## MgAg2SiTe4 [I-4, tetragonal]
HISS results
lowest zone-center optical phonon frequency (negative if imaginary): 31.55 cm⁻¹

## Ta5Mo2 [R-3m, rhombohedral]
PET-OMAD-S (machine-learned potential) results
formation enthalpy: -0.1 eV per atom

## VInO2 [R-3m, rhombohedral]
DFT (PBEsol) results
lowest zone-center optical phonon frequency (negative if imaginary): 51.90 cm⁻¹

## VNi5 [P4/mmm, tetragonal]
hybrid DFT (HSE06) results
remark: doubtful
formation enthalpy: -0.1 eV per atom

## Li4Mg3ZnAs4 [P-43m]
DFT (r2SCAN) results
average volume per atom: 19 Å³ per atom

## CuNiGe3O8 [Cm, monoclinic], ε_biax = -0.75% in the (100) plane
vdW-DF-C09 results
magnetic moment: 0.2 μB/atom

## ordered Cs0.5Rb0.5KAuSb [Pm, monoclinic], ε_biax = -1% in the (001) plane
DFT (PBEsol) results
lowest zone-center optical phonon frequency (negative if imaginary): 27.56 cm⁻¹

## Li2ZnGeS4 [I-42m, tetragonal]
PET-MAD-S 1.6 (machine-learned potential) results
Hill shear modulus: 23.08 GPa
polycrystalline Young's modulus (Hill): 59.62 GPa
elastic modulus C11: 71.58 GPa
elastic modulus C12: 47.38 GPa
elastic modulus C13: 33.25 GPa
elastic modulus C33: 62.88 GPa

## ordered Mg0.2Cd0.8O [I-4, tetragonal]
DFT (r2SCAN) results
electron effective mass m*: 0.15 mₑ

## Ag4AuSn [C2, monoclinic], uniaxial strain ∥ [001]: -3.6%
BEEF-vdW results
average volume per atom: 19 Å³ per atom

## SrMg5P4 [P-3m1, trigonal]
DFT (r2SCAN) results
remark: without LO-TO splitting
highest optical phonon frequency at Γ: 361 cm⁻¹

## GeSi2 [Imma, orthorhombic], uniaxial strain ∥ [010]: +0.5%
DFT (r2SCAN) results
average volume per atom: 21 Å³ per atom